In3Ga3NPSb4 [Pmm2] was studied in PET-OMat-S (machine-learned potential) (remark: doubtful: the cell and its end members may not have kept one structure), where its energy of mixing from In6NPSb4 and Ga6NPSb4 in the Pmm2 structure equals 28.51 meV/atom.